First-principles data

## TiTaN2 [P-6m2]
DFT-r2SCAN results
formation energy: -1.57 eV/atom

## SrMg2N2 (strontium magnesium nitride) [P-3m1]
PET-OMat-S (machine-learned potential) results
formation energy: -0.74 eV/atom